Calculated properties

Formula  Space group  Case  Theory  Remark  Binding energy of the complex (positive if association is favoured) [eV]
hexagonal Ru  P63/mmc  Si-F pair (Si on Ru's site and F off-centre on a vacant Ru site), 96-site supercell, pair separation 3.46 Å, lattice-site separation 3.79 Å, 2 common host neighbors, F coordinated by 3 Ru  PBEsol on rescaled r2SCAN geometries  the same calculation in r2SCAN missed its lab check on indium's pairs in Cu and Ag; may include binding to the vacancy beside F; the interaction reaches far, so further shells and periodic images may matter  -0.018